Calculated properties

According to r2SCAN+rVV10, Ge2Sn2TeSSe2 [Cm] (at 1 GPa) has a longest Sn bond length in the first coordination shell of 3.180 Å and a volume change of -3.951 %.